Computed values

Substitutional Tb on the Cd site (Tb<sub>Cd</sub>) in ordered Mg<sub>0.5</sub>Cd<sub>0.5</sub>O (space group R-3m) (growth conditions most conducive to defect formation) was studied in r²SCAN with HSE06 band edges (remark: further charges may be stable), where its ΔH<sub>f</sub> (E<sub>F</sub> = E<sub>VBM</sub> + E<sub>g</sub>/2) equals -0.54 eV.